Task: estimate the r2SCAN+U with independent particles and HSE06's gap, at 589 nm result for TiV2O4 (space group No. 227) (gap: HSE06, wavelength: 589, thickness: 30).
Answer: index of refraction at λ = 589 nm (if hν is below the direct bandgap) 2.99 and birefringence at 589 nm (if below the direct band gap) 0.122

Q: What does r2SCAN+U with independent particles and HSE06's gap, at 589 nm give for Co2Mn3O8 (space group No. 31) (gap: HSE06, wavelength: 589, thickness: 500)?
A: The index of refraction at λ = 589 nm (if hν is below the direct bandgap) is 2.78 and the birefringence at 589 nm (if below the direct band gap) is 0.260.

Task: estimate the r2SCAN with independent particles and r2SCANh's gap, at 589 nm result for ZnAlSbTe (space group No. 160) (gap: own, wavelength: 589, thickness: 500).
Answer: index of refraction at λ = 589 nm (if hν is below the direct bandgap) 3.245 and birefringence at 589 nm (if below the direct band gap) 0.053

Task: estimate the r2SCAN with independent particles and HSE06's gap, at 589 nm result for La2Sn2O7 (space group P21/c) (gap: HSE06, wavelength: 589, thickness: 500).
Answer: index of refraction at λ = 589 nm (if hν is below the direct bandgap) 2.00 and birefringence at 589 nm (if below the direct band gap) 0.043

Q: What does r2SCAN with independent particles and HSE06's gap, at 589 nm give for sodium indium tungstate (space group No. 13) (gap: HSE06, wavelength: 589, thickness: 500)?
A: The index of refraction at λ = 589 nm (if hν is below the direct bandgap) is 2.11 and the birefringence at 589 nm (if below the direct band gap) is 0.064.

Task: estimate the r2SCAN with independent particles and G0W0's gap, at 589 nm result for Na5AsSe4Br2 (space group No. 38) (gap: G0W0, wavelength: 589, thickness: 500).
Answer: index of refraction at λ = 589 nm (if hν is below the direct bandgap) 1.96 and birefringence at 589 nm (if below the direct band gap) 0.060

Q: What does r2SCAN with independent particles and HSE06's gap, at 589 nm give for cubic silver tungsten oxide (gap: HSE06, wavelength: 589, thickness: 500)?
A: The index of refraction at λ = 589 nm (if hν is below the direct bandgap) is 2.08 and the birefringence at 589 nm (if below the direct band gap) is 0.000.

Task: estimate the r2SCAN with independent particles and r2SCAN's gap, at 589 nm result for willemite (zinc silicate) (gap: own, wavelength: 589, thickness: 500).
Answer: index of refraction at λ = 589 nm (if hν is below the direct bandgap) 1.76 and birefringence at 589 nm (if below the direct band gap) 0.022

Task: estimate the r2SCAN+rVV10 with independent particles and HSE06's gap, at 589 nm result for Ti3GeO8 (space group No. 65) (gap: HSE06, wavelength: 589, thickness: 500).
Answer: index of refraction at λ = 589 nm (if hν is below the direct bandgap) 2.43 and birefringence at 589 nm (if below the direct band gap) 0.175

Task: estimate the r2SCAN with independent particles and HSE06's gap, at 589 nm result for Ca2Hf7O16 (space group R-3) (gap: HSE06, wavelength: 589, thickness: 500).
Answer: index of refraction at λ = 589 nm (if hν is below the direct bandgap) 2.036 and birefringence at 589 nm (if below the direct band gap) 0.028

Q: What does r2SCAN with independent particles and HSE06's gap, at 589 nm give for Pb3Zn3V2TeO14 (space group No. 150) (gap: HSE06, wavelength: 589, thickness: 500)?
A: The index of refraction at λ = 589 nm (if hν is below the direct bandgap) is 2.075 and the birefringence at 589 nm (if below the direct band gap) is 0.008.